DFT-HSE06 gives the (110) surface of Ta3W4Mo in P4/mmm (11.3 Å film) a work function of 4.9 eV. DFT-PBEsol predicts that the (010) surface plane of Hf3PTe3 in P2_1/m (7.6 Å slab) has a work function of 4.2 eV. DFT-r2SCAN predicts that the (101) surface plane of Mg2Y3Sc in P4/mmm (13.9 Å slab) (remark: doubtful: the cells may differ in a second way, such as a distortion that only some of them made, so their differences needn't come from the stated change) has a work function of 3.2 eV. DFT-r2SCAN gives a (110)-cut slab of Ba3Pd2Ge4 (approximately 8 Å thick, indexed in the ordered unit cell, with Ni on the outermost Pd sites) a work function of 3.1 eV. DFT-r2SCAN predicts that the (110) surface plane of Mn2FeGe in F-43m (4.0 Å slab) (remark: doubtful) has a work function of 4.1 eV. DFT-r2SCAN gives the (010) surface plane of Sc5ZrN6 in C2/m (14.3 Å slab) a work function of 2.1 eV. DFT-PBEsol predicts that the (11-20) surface plane of Hf3VAl2C2 in P3m1 (4.7 Å slab) has a work function of 3.7 eV. DFT-PBEsol predicts that the (10-10) surface plane of LaRuIn in P-62m (12.9 Å slab) has a work function of 2.9 eV. BEEF-vdW predicts that the (010) surface of Mg2Y3Au3Zn in Amm2 (19.5 Å film) has a work function of 3.5 eV. DFT-HSE06 gives the (10-10) surface plane of CoSn8 in P-62m (13.9 Å slab) a work function of 4.3 eV. DFT-PBEsol predicts that the (110) surface plane of Sr2Ni3 in Cmce (6.7 Å slab) has a work function of 2.9 eV. DFT-r2SCAN gives the (10-10) surface plane of Nb2CoNi3 in P6_3/mmc (4.1 Å slab) (remark: doubtful) a work function of 4.0 eV. DFT-HSE06 predicts that the (110) surface of IrNi3 in P4/mmm (7.3 Å film) (remark: doubtful: the cells may be in different spin or electronic states, so their differences needn't come from the stated change) has a work function of 4.6 eV. r2SCAN-L predicts that the (001) surface of Ti2Au in I4/mmm (5.6 Å film) has a work function of 4.0 eV. DFT-PBEsol predicts that the (110) surface plane of Ti2FePt in P4/mmm (10.1 Å slab) has a work function of 4.4 eV. DFT-r2SCAN predicts that the (100) surface plane of Ni7As2Te in I4/mmm (5.7 Å slab) has a work function of 4.7 eV. DFT-HSE06 predicts that the (100) surface plane of ZrCoSi3 in Cmmm (5.7 Å slab) has a work function of 4.7 eV. DFT-r2SCAN gives the (010) surface plane of NbW4Mo in Cmm2 (13.4 Å slab) a work function of 4.7 eV. DFT (LDA) predicts that the (100) surface of CaZn2GaSi in I-4m2 (8.0 Å film) has a work function of 4.1 eV. DFT (LDA) gives the (110) surface plane of half-Heusler CaAuBi (19.4 Å slab) a work function of 3.4 eV. HISS+SOC gives the (11-20) surface plane of TiTaZnC in R3m (6.1 Å slab) a work function of 3.1 eV. DFT-PBEsol predicts that a (110)-cut slab of IrNiCuAl (t ≈ 8 Å, outermost Al atoms replaced with Ga) has a work function of 5.0 eV. DFT-HSE06 predicts that the (101) surface plane of La4YGa5 in P4/mmm (3.6 Å slab) has a work function of 3.1 eV. DFT-PBEsol gives the (101) surface of Zr5AlPb2 in I4/mcm (12.3 Å film) a work function of 3.7 eV. r2SCAN+rVV10 gives a sheet of CoSeBr in Pmmn (2 layers) a work function of 6.1 eV. DFT-PBEsol predicts that the (10-10) surface plane of PtAgBi2 in P-3m1 (11.5 Å slab) has a work function of 4.1 eV. r2SCAN+rVV10 predicts that the (110) surface plane of FeCoNi3 in I4mm (3.5 Å slab) has a work function of 4.8 eV. TASK predicts that the (101) surface of BaLa4 in I4/mmm (7.3 Å film) has a work function of 2.1 eV. v2-sregTM predicts that the (100) surface plane of BaGa in I4/mmm (3.7 Å slab) has a work function of 3.5 eV. DFT-HSE06 gives a (010)-cut slab of Co2Ni3As2 (approximately 11 Å thick, indexed in the ordered unit cell, with Fe on the outermost Co sites) (remark: doubtful) a work function of 3.4 eV. HSE12s predicts that the (010) surface plane of NbFeGe in Pnma (3.8 Å slab) (remark: doubtful: the cells may be in different spin or electronic states, so their differences needn't come from the stated change) has a work function of 4.6 eV. DFT-r2SCAN predicts that the (100) surface plane of SrRhZn in P4/nmm (9.0 Å slab) has a work function of 3.0 eV.